First-principles data

Calculations on OH⁻-induced splitting of Si(OH)$_{3}$-GeH$_{3}$ (SiGe model cluster) at its Si–Ge bond under aqueous conditions (3 additional explicit water molecules, 1 M etchant, associative mechanism) with ωB97M-V/SMD//B3LYP-D4 (remark: this method missed its lab check) yield an electronic energy of the product complex relative to the separated reactants of -170.7 kJ/mol. With transition-state theory on r2SCAN+rVV10, we obtain for the reaction HfI4 → HfI3* + I* on model native oxide of W: a-WO$_{3}$, 4.1 OH nm⁻² (in-plane cell area 1.46 nm², pressure of the gas 10 Pa) (remark: this method missed its lab check on sticking probabilities; from a constrained structure, not a true saddle; one patch of a glass that a learned potential made; with estimated vibrations) a log10 of the prefactor of the reaction from the adsorbed state in s⁻¹ (250 °C) of 12.3 and a log10 of the rate constant of the reaction from the adsorbed state in s⁻¹ (250 °C) of 10.7. Calculations on gaseous NClBr2⁺ (doublet, cation of: dibromochloroamine) with ωB97X-D3(BJ) yield a zero-point energy of 0.167 eV. With r2SCAN+rVV10, we obtain for the Cu_n cluster (n = 2) adsorbed on a 1T-phase PtSe$_{2}$ monolayer (most stable configuration found, no reaction with the surface) (remark: this method missed its lab check) a binding energy per atom against isolated adatoms (positive if bound) of 0.11 eV, an energy to detach one atom as an isolated adatom of 0.22 eV, an energy per atom relative to the bulk metal of 1.89 eV and a binding energy per atom against free atoms (positive if bound) of 2.24 eV. With rev-vdW-DF2, we obtain for the band of the Si-Cl stretch of Cl bonded to Si (mixed with the skeletal bend at SiH bonded to Cl and two O; one mode per cell) at the reacting site after the step O-SiHCl2* + H2O → O-SiHCl(OH)* + HCl (earlier: SiHCl3 binds at O-H and loses Cl as HCl) on amorphous SiO$_{2}$ surface carrying 4.1 × 10¹⁴ OH/cm² (1.5 nm² supercell) (remark: one small patch, and a learned potential made the glass; the product may have lower forms) a mean length of the stretching bonds of 2.090 Å. With RPBE//rev-vdW-DF2, we obtain for Ru(chd)(CO)3 adsorbed on Ru(0001) precovered with 7.5 H per nm² (1.59 nm² cell, chd: 1,3-cyclohexadiene) (remark: the same calculation in rev-vdW-DF2 missed its lab check on clean surfaces) an adsorption energy (negative if bound) of -0.90 eV and a change in adsorption energy from the clean surface (positive if weaker) of 0.30 eV. With a mean-field microkinetic model on r2SCAN+rVV10//rev-vdW-DF2 (worse than guessing on published processes), we obtain for thermal ALD of Ir on Ir(111) from Ir(acac)(CO)2, then CH3CH2I, then H2 (doses: 10 Pa for 2 s then 100 Pa for 10 s then 100 Pa for 10 s, with 5 s purges, acac: acetylacetonate) (remark: this model missed its lab check; the model has no sink for the precursor's carbon, so any that stays limits growth; self-limited growth) a net Ir growth per cycle (200 °C) of 1.1 atoms/nm² and a net Ir growth per cycle (300 °C) of 3.1 atoms/nm². Calculations on a N3≡Si• dangling bond near the Si$_{3}$N$_{4}$/GaN polar-face interfaces (5.1 Å into the amorphous Si3N4 from interface 2, the N face, (000-1), of GaN against Si3N4, total charge 0, reaction: Si-H → bare Si + H on a nearby anion) with r2SCAN + transition-state theory with a kT/h prefactor (remark: one path at one site in one model; not checked against measurements) yield a log10 of the zero-point-corrected forward rate per second (at 125 °C) of -12.1, a log10 of the zero-point-corrected forward rate per second (at 400 °C) of -1.6, a log10 of the zero-point-corrected reverse rate per second (at 125 °C) of 7.3 and a log10 of the zero-point-corrected reverse rate per second (at 400 °C) of 9.9. With PBE0-D3(BJ)//ωB97X-D3(BJ), we obtain for the unimolecular decomposition of ZrCl$_{4}$(C$_{2}$H$_{4}$)(g) to ZrCl$_{3}$(C$_{2}$H$_{4}$)(g) and Cl(g) (remark: not checked against measurements) a bond dissociation energy at 0 K of 3.87 eV. Calculations on the reaction Al* + MoF6(g) → [1 Mo in Al's place, with 3 F adsorbed]* + AlF3(g) at a top Al atom (originally bonded to 3 O) on clean amorphous Al$_{2}$O$_{3}$ surface (surface unit cell of 1.11 nm²) with ωB97M-V//r2SCAN+rVV10 (remark: not checked against measurements; one patch of a glass that a learned potential made) yield a reaction energy of the conversion of -3.94 eV. With optB88-vdW//rev-vdW-DF2, we obtain for SiFCH3* → SiCH3* + F* on W(110) (remark: not checked against measurements) a reaction energy (each species adsorbed separately) of -0.47 eV. With TASK on r2SCAN geometries, we obtain for Fd-3m Ge with [In_Ge] = 1.4×10²¹ cm⁻³ (3.12% of lattice sites) (periodically repeated neutral dopants, lattice constants fixed at the undoped r2SCAN values, no SOC, L-point conduction band edge) (remark: the same calculation in HSE06 missed its lab check) a rise of the absorption edge of 0.827 eV, an optical effective mass of the holes of 0.299 m_e and a unscreened plasma energy of 2.51 eV.